Computed values

## C₁₄H₄S₁₂ (space group P1̄, No. 2), +2.4% biaxial strain in the (010) plane
HSE06+D3(BJ) results
computed E_g: 2.05 eV

## PbZn₆S₇ (space group R3m, No. 160)
PBEsol results
computed E_g: 0.43 eV